Calculations on the reaction Si-Si + H2 → Si-H + H-Si of one molecule with one Si-Si bond in a-SiO_x with x = 1.5 (simulation cell: Si44O66) (lowest value found among bonds of this type) with rev-vdW-DF2 on r2SCAN+rVV10 geometries (remark: barely checked against measurements; the glass is a bond-switching model; probably about 0.2 eV too low, to judge by coupled cluster on molecules) yield a ΔE‡ (relative to the separated gas molecule and glass) of 1.80 eV. With GGA-PBEsol, we obtain for the band of the antisymmetric Ge-O stretch of OH bonded to Ge (one mode per cell) at the reacting site before the step Ge-O-H* + HfCl4 → Ge-O-HfCl3* + HCl (earlier: GeCl4 binds at O-H and loses Cl as HCl, then H2O replaces the grafted group's Cl with OH, releasing HCl (three times)) on α-cristobalite SiO2(101) with 4.9 single silanols per nm² (1.6 nm² cell) a bond length averaged over the stretching bonds of 1.750 Å.